Computed values

| crystal | space group | case | theory | remark | result | expt. |
|---|---|---|---|---|---|---|
| NbV3O8 | C2/m | - | PBE | doubtful: the average over energy may be far from the value at the Fermi level itself, and can even change the other way | density of states N(E) averaged over approximately E$_F$ ± 0.4 eV 0.508 states/eV per atom; spin polarization near E$_F$ 89.63 % | - |
| La$_2$CuAl | P4/mmm | - | PET-OMAD-S (machine-learned potential) | doubtful: it relaxed to a cell whose proportions differ from the given one's by over 8% | lowest optical-branch frequency at the BZ center (negative for an imaginary mode) 74.35 cm^-1 | - |
| α-NaOH | Cmcm | +3.6% shear strain between [100] and [010] | PBE | - | average distance from each atom to its closest neighbor 1.426 Å; minimum first-shell distance around O 0.973 Å; maximum first-shell bond length around oxygen 0.973 Å | - |
| hexagonal diamond Si | P6$_3$/mmc | - | r²SCAN | - | incompressibility 97 GPa | Si (diamond, Fd-3m): bulk modulus = 98.8 GPa |
| ordered W$_{0.5}$Mo$_{0.5}$O$_3$ | P2$_1$ | - | PBE | doubtful | effective mass of electrons 0.49 m_e | - |
| Cu$_2$InGaO$_4$ | P2/m | ε_[100] = -2%, uniaxial | LDA | - | lowest optical-branch frequency at the BZ center (negative for an imaginary mode) 44.32 cm^-1 | - |
| Cs$_3$TaO$_8$ | I$\bar{4}$2m | (110) in-plane biaxial strain of +3%, no out-of-plane cell relaxation | HSE06@PBE | - | calculated smallest valence-to-conduction band gap at the same k-point 5.403 eV | - |
| AlGa$_2$As$_3$ | P3m1 | - | PBEsol | - | incompressibility 70 GPa | - |